{"formula": "orthorhombic Ni1 Si2 Zr1", "sg": "Cmcm", "xc": "r2SCAN meta-GGA", "heat of formation [eV/atom]": -0.77}
{"formula": "orthorhombic Mo6 Nb5 Ta1", "sg": "Immm", "xc": "HSE06 hybrid DFT", "remark": "doubtful: it includes the strain energy of another functional's geometry", "heat of formation [eV/atom]": -0.15}
{"formula": "orthorhombic Al1 Ge1 O5 Y1", "sg": "Pbam", "xc": "WC", "remark": "doubtful: it includes the strain energy of another functional's geometry", "heat of formation [eV/atom]": -2.85}
{"formula": "orthorhombic Ag2 S2 Se1 Sn1", "sg": "Cmc21", "xc": "HSE06 hybrid DFT", "heat of formation [eV/atom]": -0.33}
{"formula": "monoclinic Mo1 S3 Ta1 Te1", "sg": "P2/m", "xc": "MS0", "remark": "doubtful: it includes the strain energy of another functional's geometry", "heat of formation [eV/atom]": -0.75}
{"formula": "cubic Ag1 Cu3 In4 Mg4 Zr4", "sg": "P-43m", "xc": "BEEF-vdW", "remark": "doubtful: it includes the strain energy of another functional's geometry", "heat of formation [eV/atom]": -0.08}
{"formula": "Na4H8InBO8Cl2", "sg": "P-4m2", "xc": "r2SCAN meta-GGA", "heat of formation [eV/atom]": -1.59}
{"formula": "tetragonal S1 Se2 Te1 Zn4", "sg": "I-42m", "xc": "HSE06 hybrid DFT", "heat of formation [eV/atom]": -0.80}
{"formula": "tetragonal Ag1 In4", "sg": "I4/mmm", "xc": "DFT (PBEsol)", "heat of formation [eV/atom]": 0.00}
{"formula": "ZrTi6Ge4", "sg": "R-3m", "xc": "r2SCAN meta-GGA", "heat of formation [eV/atom]": -0.66}
{"formula": "monoclinic Co5 Pt1 Rh2 Ru2", "sg": "C2/m", "xc": "r2SCAN meta-GGA", "remark": "doubtful: it includes the strain energy of another functional's geometry", "heat of formation [eV/atom]": 0.11}
{"formula": "triclinic Al1 As6 Ga7 In4 P6", "sg": "P1", "xc": "DFT-LDA", "remark": "doubtful: it includes the strain energy of another functional's geometry", "heat of formation [eV/atom]": -0.28}
{"formula": "rhombohedral Cl3 In1 K1", "sg": "R3", "xc": "r²SCAN+SOC", "heat of formation [eV/atom]": -1.66}
{"formula": "monoclinic Ge1 Pt1 S2 Se1", "sg": "C2/m", "xc": "DFT-LDA", "heat of formation [eV/atom]": -0.39}
{"formula": "hexagonal Bi2 O9 Si3", "sg": "P63/m", "xc": "mBEEF", "remark": "doubtful: it includes the strain energy of another functional's geometry", "heat of formation [eV/atom]": -2.48}
{"formula": "triclinic Ge5 O28 Si3 Y8", "sg": "P1", "xc": "LAK", "remark": "doubtful: it includes the strain energy of another functional's geometry", "heat of formation [eV/atom]": -3.15}
{"formula": "orthorhombic B4 C2 Co1 Rh3 Y2", "sg": "C222", "xc": "SevenNet-0 (machine-learned potential)", "heat of formation [eV/atom]": -0.59}
{"formula": "orthorhombic Hf1 Mg3 Ni3 Zr2", "sg": "Amm2", "xc": "DFT (PBEsol)", "heat of formation [eV/atom]": -0.18}
{"formula": "orthorhombic Hf1 In2 Ir2 Pd1 Ti2 Zn1", "sg": "Amm2", "xc": "DFT (PBEsol)", "heat of formation [eV/atom]": -0.58}
{"formula": "orthorhombic Si2 Ti1 W1 Zr1", "sg": "Cmmm", "xc": "r2SCAN meta-GGA", "heat of formation [eV/atom]": -0.72}
{"formula": "cubic B1 Ir6 Zr2", "sg": "Fm-3m", "xc": "mBEEF", "heat of formation [eV/atom]": -0.85}
{"formula": "hexagonal F1 Se1 Y1", "sg": "P-6m2", "xc": "SevenNet-0 (machine-learned potential)", "heat of formation [eV/atom]": -2.81}
{"formula": "monoclinic Nb3 W2", "sg": "C2/m", "xc": "HSE06 hybrid DFT", "remark": "doubtful: it includes the strain energy of another functional's geometry", "heat of formation [eV/atom]": -0.04}
{"formula": "rhombohedral Co1 Fe3 Nb1 Zr1", "sg": "R3m", "xc": "PET-OMat-S (machine-learned potential)", "remark": "not the ground state", "heat of formation [eV/atom]": -0.21}
{"formula": "trigonal Li2 Nb2 S1 Se3", "sg": "P3m1", "xc": "MACE-MPA-0 (machine-learned potential)", "heat of formation [eV/atom]": -1.12}
{"formula": "tetragonal Sc4 Y1", "sg": "I4/m", "xc": "TM", "remark": "doubtful: it includes the strain energy of another functional's geometry", "heat of formation [eV/atom]": 0.07}
{"formula": "W2STe3", "sg": "Pm", "xc": "DFT-LDA", "remark": "doubtful: it includes the strain energy of another functional's geometry", "heat of formation [eV/atom]": -0.27}
{"formula": "monoclinic Ag4 Ge2 Hg1 S7", "sg": "Cc", "xc": "AM05", "remark": "doubtful: it includes the strain energy of another functional's geometry", "heat of formation [eV/atom]": -0.18}
{"formula": "orthorhombic Ag1 I3 Pb1", "sg": "Cmc21", "case": "freestanding sheet, 1 monolayer", "xc": "DFT-LDA", "remark": "doubtful: it includes the strain energy of another functional's geometry", "heat of formation [eV/atom]": -0.71}
{"formula": "ZrGeO4", "sg": "I41/a", "xc": "SevenNet-0 (machine-learned potential)", "heat of formation [eV/atom]": -2.54}
{"formula": "Y5InAl4", "sg": "P4/mmm", "xc": "HSE06 hybrid DFT", "remark": "doubtful: it includes the strain energy of another functional's geometry", "heat of formation [eV/atom]": -0.51}
{"formula": "SnGeSe4", "sg": "C2/c", "case": "sheet, 1 layer", "xc": "N12", "remark": "doubtful: it includes the strain energy of another functional's geometry", "heat of formation [eV/atom]": -0.24}